Calculated properties

RPBE gives intermetallic FePt₂ (I4/mmm) (pH: 0, face: (1 0 3)) a RPBE electrosorption potential of OH of 0.31 V and a RPBE electrosorption valence of OH of -1.